Crystal  Symmetry  System  Method  Result
LiMnO2  P2/c  -  PBEsol+DMFT  largest lasting magnetic moment of any d shell in the paramagnetic regime 3.858 μB; highest instantaneous on-site magnetic moment of the d electrons 3.941 μB
Zr4HfRu  P4/mmm  -  DFT (PBEsol)  volume per atom 20 Å³ per atom
PbGaAlO4  P4/nbm  -  r2SCAN meta-GGA  orientationally averaged effective hole mass (harmonic average) 0.885 m_e
Nb2Mo2CN3  P3m1  -  r2SCAN meta-GGA  volume per atom 11 Å³ per atom
AgIn2NiBiSb  C2  pressure: 2 GPa  DFT (PBEsol)  volume per atom 21 Å³ per atom
AlB4P3As2  R3m  pressure: 6 GPa  HSE06 hybrid DFT  calculated bandgap 0.6 eV
KBrCl2  R-3m  on the lattice of RbBrCl2  PET-MAD-S 1.6 (machine-learned potential)  softest optical mode frequency at q = 0 (negative if unstable) 41.23 cm⁻¹
Cu2AgAl3S6  C2  -  DFT (PBEsol)  electron band mass 0.21 m_e
RbAu2PSe4  I222  pressure: 1.5 GPa  HSE06 hybrid DFT  calculated bandgap 1.8 eV
YPtGe  P6_3mc  -  DFT-LDA  near-Fermi-level density of states (DOS, window half-width ≈ 0.2 eV) 0.567 states/eV per atom
GaAl2As2Sb  I-4m2  -  DFT (PBEsol)  orientationally averaged effective hole mass (harmonic average) 0.154 m_e; polycrystalline shear modulus in the Voigt-Reuss-Hill approximation 35.62 GPa; VRH-averaged elastic modulus E 90.10 GPa; elastic stiffness coefficient c11 118.3 GPa; elastic stiffness coefficient c12 25.30 GPa
moissanite-6H (SiC)  -  under biaxial strain of +1% in the (11-20) plane  SevenNet-0 (machine-learned potential)  strain energy per atom 2.743 meV/atom; ⟨σ_∥⟩ (tension positive) 4.155 GPa